Simulation summary

We ran AMSET without the carriers' screening of phonons (r2SCAN's bands fitted to HSE06's, with spin-orbit coupling) on monoclinic CuGaSeS (space group Cc, No. 9) (temperature: 600, bands: hse06, carriers: electrons, doping: 19) and found that its n-type Seebeck coefficient S (10¹⁹ cm⁻³, 600 K, AMSET) is -171 μV K⁻¹, its peak n-type thermoelectric power factor S²σ at 600 K from AMSET is 7.0 μW/(cm K²), its peak n-type thermoelectric power factor S²σ at 600 K along the most favorable axis, from AMSET is 7.2 μW/(cm K²), its AMSET peak σS² along the most favourable axis divided by σS² along the least favourable axis at equal n-type doping and 600 K is 1.1 and its maximum n-type thermoelectric figure of merit at 600 K for an assumed κL is 0.33. When Bi2OSe2 (space group C2/m) is calculated with AMSET without the carriers' screening of phonons (r2SCAN's bands fitted to HSE06's, with spin-orbit coupling), the n-type Seebeck coefficient S (10¹⁹ cm⁻³, 600 K, AMSET) is -423 μV K⁻¹ and the polar optical phonon scattering rate of electrons in the pure crystal at 600 K is 235.0 per ps. We ran AMSET without the carriers' screening of phonons (r2SCAN's bands fitted to HSE06's, with spin-orbit coupling) on tetragonal Ga₂SiTe (space group P4̄m2, No. 115) (temperature: 600, bands: hse06, carriers: electrons, doping: 19) and found that its n-type Seebeck coefficient S (10¹⁹ cm⁻³, 600 K, AMSET) is -269 μV K⁻¹, its peak n-type thermoelectric power factor S²σ at 600 K from AMSET is 22.9 μW/(cm K²), its peak n-type thermoelectric power factor S²σ at 600 K along the most favorable axis, from AMSET is 25.6 μW/(cm K²), its AMSET peak σS² along the most favourable axis divided by σS² along the least favourable axis at equal n-type doping and 600 K is 1.2 and its maximum n-type thermoelectric figure of merit at 600 K for an assumed κL is 0.68. We ran AMSET without the carriers' screening of phonons (r2SCAN's bands fitted to HSE06's, with spin-orbit coupling) on orthorhombic AgInS₂ (temperature: 600, bands: hse06, carriers: electrons, doping: 19) and found that its n-type Seebeck coefficient S (10¹⁹ cm⁻³, 600 K, AMSET) is -176 μV K⁻¹, its peak n-type thermoelectric power factor S²σ at 600 K from AMSET is 4.1 μW/(cm K²), its peak n-type thermoelectric power factor S²σ at 600 K along the most favorable axis, from AMSET is 4.5 μW/(cm K²), its AMSET peak σS² along the most favourable axis divided by σS² along the least favourable axis at equal n-type doping and 600 K is 1.2 and its maximum n-type thermoelectric figure of merit at 600 K for an assumed κL is 0.21. We ran AMSET without the carriers' screening of phonons (r2SCAN's bands fitted to HSE06's, with spin-orbit coupling) on ZnBe3Te4 (space group I-42m) (temperature: 600, bands: hse06, carriers: electrons, doping: 19) and found that its n-type Seebeck coefficient S (10¹⁹ cm⁻³, 600 K, AMSET) is -412 μV K⁻¹, its peak n-type thermoelectric power factor S²σ at 600 K from AMSET is 35.0 μW/(cm K²), its peak n-type thermoelectric power factor S²σ at 600 K along the most favorable axis, from AMSET is 39.0 μW/(cm K²), its AMSET peak σS² along the most favourable axis divided by σS² along the least favourable axis at equal n-type doping and 600 K is 1.4 and its maximum n-type thermoelectric figure of merit at 600 K for an assumed κL is 0.98. We ran AMSET without the carriers' screening of phonons (r2SCAN's bands fitted to HSE06's, with spin-orbit coupling) on chalcopyrite CuGaSe₂ and found that its n-type Seebeck coefficient S (10¹⁹ cm⁻³, 600 K, AMSET) is -142 μV K⁻¹, its polar optical phonon scattering rate of electrons in the pure crystal at 600 K is 29.2 per ps and its POP share of the total electron scattering rate at 600 K (pure crystal) is 93 %. We ran AMSET without the carriers' screening of phonons (r2SCAN's bands fitted to HSE06's, with spin-orbit coupling) on stannite Cu₂ZnSiTe₄ (space group I4̄2m, No. 121) and found that its n-type Seebeck coefficient S (10¹⁹ cm⁻³, 600 K, AMSET) is -288 μV K⁻¹ and its polar optical phonon scattering rate of electrons in the pure crystal at 600 K is 25.9 per ps. When monoclinic As₂Se₂S (space group C2/m, No. 12) is calculated with AMSET without the carriers' screening of phonons (r2SCAN's bands fitted to HSE06's, with spin-orbit coupling), the n-type Seebeck coefficient S (10¹⁹ cm⁻³, 600 K, AMSET) is -293 μV K⁻¹, the polar optical phonon scattering rate of electrons in the pure crystal at 600 K is 112.2 per ps and the POP share of the total electron scattering rate at 600 K (pure crystal) is 90 %. When rhombohedral InGeSe₃ (space group R3̄, No. 148) (temperature: 600, bands: hse06, carriers: electrons, doping: 19) is calculated with AMSET without the carriers' screening of phonons (r2SCAN's bands fitted to HSE06's, with spin-orbit coupling), the n-type Seebeck coefficient S (10¹⁹ cm⁻³, 600 K, AMSET) is -172 μV K⁻¹, the peak n-type thermoelectric power factor S²σ at 600 K from AMSET is 6.2 μW/(cm K²), the peak n-type thermoelectric power factor S²σ at 600 K along the most favorable axis, from AMSET is 7.2 μW/(cm K²), the AMSET peak σS² along the most favourable axis divided by σS² along the least favourable axis at equal n-type doping and 600 K is 1.8 and the maximum n-type thermoelectric figure of merit at 600 K for an assumed κL is 0.29. When tetragonal Ga₂SnTe (space group I4̄2d, No. 122) is calculated with AMSET without the carriers' screening of phonons (r2SCAN's bands fitted to HSE06's, with spin-orbit coupling), the n-type Seebeck coefficient S (10¹⁹ cm⁻³, 600 K, AMSET) is -151 μV K⁻¹, the polar optical phonon scattering rate of electrons in the pure crystal at 600 K is 8.2 per ps, the POP share of the total electron scattering rate at 600 K (pure crystal) is 82 % and the electrical conductivity at an electron concentration of 10¹⁹ cm⁻³ and 600 K (AMSET) is 1139 S/cm.